Task: estimate the LDA result for the neutral Se_S defect in Cd2SSe (Pmmn) (32-atom simulation cell, with respect to the elemental phases) (remark: doubtful: it includes the strain energy of another functional's geometry).
Answer: energy of formation 0.20 eV

Task: estimate the HSE06 result for an Al4Cu2Ti3(110) slab (C2/m) (thickness t = 11.2 Å).
Answer: calculated band gap 0.00 eV

Q: What does r2SCAN give for an AlB2N2P(100) slab (I-4m2) (thickness t = 5.9 Å) (remark: doubtful: the cells may differ in a second way, such as a distortion that only some of them made, so their differences needn't come from the stated change)?
A: The IP is 4.73 eV.

Task: estimate the PBEsol result for HfGeO4 (P21212).
Answer: harmonic average of the effective mass of holes over crystal directions 1.513 m_e, VRH shear modulus G 80.98 GPa, Hill-averaged Young's modulus 215.5 GPa, Hill-averaged Poisson ratio 0.331 and v_L (polycrystal) 6.244 km s⁻¹

Q: What does r2SCAN give for a SnCoRhTi(110) slab (F-43m) (thickness t = 6.5 Å) (remark: not the ground state; doubtful)?
A: The E_vac − E_F is 4.42 eV.

Task: estimate the PBEsol result for a (101) film of Al3PtRu2 (~11 Å thick ({310} of the parent cubic lattice)).
Answer: E_vac − E_F 4.00 eV

Q: What does PET-OMat-S (machine-learned potential) give for an Ag2SrTe2(10-11) slab (P-3m1) (thickness t = 14.2 Å)?
A: The specific surface energy is 0.15 J/m^2.

Task: estimate the r2SCAN result for Zn8Se4Te3S (R3m).
Answer: conduction-band effective mass 0.13 m_e

Task: estimate the r2SCAN+rVV10 result for a Cu4AgCo(110) slab (P4mm) (thickness t = 5.5 Å).
Answer: average DOS within approximately ±0.2 eV of the Fermi level 0.385 states/eV per atom and largest atomic spin magnetic moment 1.997 Bohr magnetons

Q: What does HSE06 give for F substituting for O in Ba2IrZnO6 (Fm-3m) (1 in 18) (remark: not the ground state; doubtful: the run may have ended in a false, metastable or unconverged electronic or spin state)?
A: The calculated max. energy gap near E_F is 1.097 eV and the calculated E_LUMO − E_HOMO is 0.000 eV.

Task: estimate the r2SCAN result for WNi9Sn2 (P4/mmm).
Answer: average DOS within approximately ±0.4 eV of the Fermi level 0.760 states/eV per atom

Q: What does SCAN+rVV10 give for a CuNiTe(001) slab (P4/nmm) (thickness t = 5.8 Å)?
A: The E_vac − E_F is 4.55 eV.